Simulation summary

## HfO₂ [Pca2₁], native oxygen interstitial (Oᵢ)
hybrid DFT (HSE06) results
remark: the host may rearrange around O_i(+2)
metastable charge-state transition level (+2/+1) referenced to the VBM: 1.09 eV
metastable charge-state transition level (+2/+1) under the CBM: 4.99 eV

## α-Al₂O₃ [R-3c], zinc–zirconium complex (ZnAl–ZrAl)
hybrid DFT (HSE06) results
metastable charge-state transition level (−1/−2) referenced to the VBM: 8.00 eV
metastable charge-state transition level (−1/−2) under the CBM: 0.11 eV

## monoclinic ZrO₂ [P2₁/c], magnesium–vacancy complex (MgZr–VO)
DFT (r2SCAN) results
metastable charge-state transition level (+1/0) referenced to the VBM: 0.13 eV